DFT results

a-SiO$_2$ with an OH site density of 4.1 sites/nm², reaction [C7H17NO2Si]H* + Ru(EtCp)2 → [C7H17NO2Si]Ru(EtCp)* + EtCpH (Ru(EtCp)2 = bis(ethylcyclopentadienyl)ruthenium) at a full inhibitor layer of (3-aminopropyl)triethoxysilane (bound by APTES + H* → SiC7H18NO2* + C2H6O; 1.4 per nm²), 1.45 nm² supercell by rev-vdW-DF2//r2SCAN+rVV10 (remark: not checked against measurements; one patch of a glass that a learned potential made; the slab has a lower form) → ΔE$_r$ for forming the adsorbed products from the non-interacting reactants 1.33 eV
CH$_3$NH$_2$(a) → CH$_3$(a) + NH$_2$(a) on the ruthenium (10$\bar{1}$1) surface by optB88-vdW//rev-vdW-DF2 (remark: not checked against measurements) → energy of reaction with all species adsorbed separately -0.70 eV
decomposition of surface-bound HCOOH to surface-bound HCOO and H on Mo(110) with 10.7 coadsorbed F atoms per nm², surface cell area 1.12 nm² by optB88-vdW//rev-vdW-DF2 (remark: not checked against measurements; the layer rearranges into a higher form than its reference, and a lower one may exist; the layer has a lower arrangement that the search missed) → energy of reaction with all species adsorbed separately -1.00 eV
loss of one I atom from adsorbed SiCl$_3$I to the surface, forming SiCl$_3$* and I*, on Si-terminated TiSi$_2$ (C54) (111) by r2SCAN+rVV10//rev-vdW-DF2 (remark: not checked against measurements) → energy of reaction with all species adsorbed separately -1.01 eV
fragmentation of surface-bound CHNH into surface-bound CH and NH on the (001) face of beta-Mo$_2$N terminated by molybdenum and nitrogen by rev-vdW-DF2 (remark: not checked against measurements) → energy of reaction with all species adsorbed separately -0.86 eV
dimerized Si(100)-(2×1) surface saturated with one H atom per dimer atom, reaction Si-H* + HfCl4 → Si-Cl* + HfHCl3, 1.18 nm² supercell by ωB97M-V//r2SCAN+rVV10 (remark: not checked against measurements) → ΔE$_r$ for forming the adsorbed products from the non-interacting reactants 0.34 eV, energy of the separated products relative to the separated reactants 1.08 eV, ΔE$_{des}$ (gaseous product) 0.74 eV
the reaction SiIN(CH3)2* → N(CH3)2* + SiI* on Si-terminated ZrSi2(021) (axes c < a < b) by RPBE//rev-vdW-DF2 (remark: not checked against measurements) → energy of reaction with all species adsorbed separately -0.66 eV
Langmuir–Hinshelwood step IrCl3* + BH2* → IrCl2* + BH2Cl* on Ir(111) by RPBE//rev-vdW-DF2 (remark: this method puts whole depositions too far uphill; a bond is so stretched that an adsorbate may be little more than its pieces) → energy of reaction with all species adsorbed separately -0.23 eV
dissociation of Sc(CH$_3$CH(CH$_2$)CH$_3$)Br$_2$* into ScBr$_2$* and CH$_3$CH(CH$_2$)CH$_3$* on Al/Sc-terminated Al$_3$Sc(111) by r2SCAN+rVV10//rev-vdW-DF2 (remark: this method puts whole depositions too far uphill) → energy of reaction with all species adsorbed separately 0.17 eV
the reaction RuCl2(CO)3* + AlCl3* → RuCl(CO)3* + AlCl4* on Al-terminated RuAl(100) by rev-vdW-DF2 (remark: this method puts whole depositions too far uphill) → energy of reaction with all species adsorbed separately -0.81 eV
amorphous Si3N4 with 4.3 NH2 and 4.3 NH per nm², reaction [C4H10N]H* + Hf(NMe2)4 → [C4H10N]Hf(NMe2)3* + HNMe2 (Hf(NMe2)4 = tetrakis(dimethylamido)hafnium) at a full inhibitor layer of butylamine (bound by BuNH2 → C4H11N*; 1.7 per nm²), 1.16 nm² cell by ωB97M-V//r2SCAN+rVV10 (remark: not checked against measurements; its edge-sharing tetrahedra may be unusually reactive; one patch of a glass that a learned potential made; other bonds change too; the slab has a lower form) → ΔE$_r$ for forming the adsorbed products from the non-interacting reactants -1.60 eV, energy of the separated products relative to the separated reactants -1.19 eV
H-covered 2×1 Si$_{0.5}$Ge$_{0.5}$(001) surface, reaction H* + H* → H2(g) (recombinative desorption) at neighbouring atoms of two dimers in one row (Si-H and Si-H), 2.46 nm² surface cell by r2SCAN+rVV10 (remark: not checked against measurements; one random arrangement of the alloy) → net reaction energy to the desorbed, separated products 2.34 eV, reaction energy to the adsorbed products, before desorption 2.30 eV, desorption energy of the volatile product 0.04 eV